With r²SCAN, we obtain for the (11-20) surface plane of Al2CuPtTi2 in P-6m2 (8.7 Å film) an electronic density of states near the Fermi level (within about 0.2 eV) of 0.919 states/eV per atom.

Calculations on the (100) surface plane of InCuNi2 in I-4m2 (5.6 Å film) with GGA-PBEsol yield an electronic density of states near the Fermi level (within about 0.2 eV) of 1.018 states/eV per atom.

With r²SCAN+D3(BJ)-ATM, we obtain for the (010) surface of ScZrZn2 in Cmcm (9.3 Å film) an electronic density of states near the Fermi level (within about 0.2 eV) of 0.956 states/eV per atom.

With r²SCAN, we obtain for the (001) surface of CoPd2 in I4/mmm (16.6 Å film) an electronic density of states near the Fermi level (within about 0.2 eV) of 0.693 states/eV per atom, an electron spin polarization in an energy window around E_F of -54.70 % and a max. atomic spin moment m_s of 2.255 μB.

Calculations on HfNbAg in P4/nmm with GGA-PBEsol yield an electronic density of states near the Fermi level (within about 0.2 eV) of 0.780 states/eV per atom.

With GGA-PBEsol, we obtain for the (001) surface plane of Ir2ZrSi in Cmcm (3.4 Å film) an electronic density of states near the Fermi level (within about 0.2 eV) of 1.578 states/eV per atom.

With HSE06, we obtain for the (110) surface plane of Mn3CrV4 in P4/mmm (4.0 Å film) an electronic density of states near the Fermi level (within about 0.2 eV) of 0.812 states/eV per atom.

With GGA-PBEsol, we obtain for the (100) surface plane of Pd8Ta in I4/mmm (12.4 Å film) an electronic density of states near the Fermi level (within about 0.2 eV) of 0.937 states/eV per atom.